Calculated properties

compound & space group & system & functional & remark & E$_{f}$ [eV per atom] \\
\hline
Ca3ZnO & Pm-3m & - & LDA & - & -1.33 \\
rhombohedral O$_{2}$SiV & R$\bar{3}$m & - & r²SCAN+rVV10 & doubtful: it includes the strain energy of another functional's geometry & -1.91 \\
Cu3Ga & Fm-3m & - & HSE06 & - & -0.12 \\
rhombohedral CdMg$_{3}$O$_{6}$Pb & R3m & - & r2SCAN & - & -1.81 \\
cubic Co$_{3}$CuO & Pm$\bar{3}$m & - & PBEsol & - & -0.07 \\
Mg4RuCu3 & P4/mmm & - & SevenNet-0 (machine-learned potential) & - & -0.08 \\
Mo3VO8 & Pmm2 & - & PBEsol & - & -1.87 \\
Mo2VTe4 & P-1 & - & r2SCAN & doubtful & -0.27 \\
trigonal AcBi$_{2}$HgLi$_{2}$ & P$\bar{3}$m1 & - & r2SCAN & - & -0.68 \\
tetragonal BiLi$_{3}$Se$_{4}$ & I$\bar{4}$2m & - & vdW-DF-cx & doubtful: it includes the strain energy of another functional's geometry & -0.67 \\
tetragonal AlCo$_{2}$Cu$_{2}$GaRu$_{2}$ & P4mm & - & PBEsol & - & -0.02 \\
tetragonal AsGa$_{4}$P$_{3}$ & I$\bar{4}$2m & - & HSE06 & - & -0.50 \\
CuGeF6 & R-3 & - & PBEsol & - & -2.06 \\
monoclinic Mo$_{2}$Re$_{2}$S$_{7}$Te & Pm & - & r²SCAN+D3(BJ) & - & -0.65 \\
Ti4WC2N3 & R3m & - & r2SCAN & doubtful: it includes the strain energy of another functional's geometry & -1.21 \\
hexagonal Ga$_{4}$MgSr & P$\bar{6}$m2 & - & PET-OMat-S (machine-learned potential) & - & -0.32 \\
Ca4TiSiO8 & Cmmm & - & vdW-DF2 & doubtful: it includes the strain energy of another functional's geometry & -3.32 \\
tetragonal BrNiO$_{3}$Sr$_{2}$ & P4/nmm & - & PBEsol & - & -2.06 \\
triclinic FeNiPt$_{2}$ & P$\bar{1}$ & - & PBEsol & - & -0.15 \\
cubic Cu$_{3}$V & Fm$\bar{3}$m & - & PBEsol & - & 0.15 \\
orthorhombic O$_{3}$PbPt & Cmcm & - & r2SCAN & - & -0.91 \\
orthorhombic Al$_{8}$As$_{3}$P$_{5}$ & Amm2 & ordering with Amm2 symmetry, 54% of pairs unlike & r2SCAN & - & -0.70 \\
rhombohedral Cd$_{3}$HgSe$_{2}$Te$_{2}$ & R3m & - & SOGGA & - & -0.34 \\
monoclinic Mo$_{4}$W & C2/m & - & RPA@r²SCAN & - & 0.00 \\